Computed values

| Formula | Symmetry | Method | Remark | Enthalpy of mixing ΔH_mix from the P-1 end members ReSb4 and MnSb4 [meV/atom] |
|---|---|---|---|---|
| triclinic MnReSb8 | P1, #1 | DFT-r2SCAN | doubtful: it includes the strain energy of another functional's geometry | 38.19 |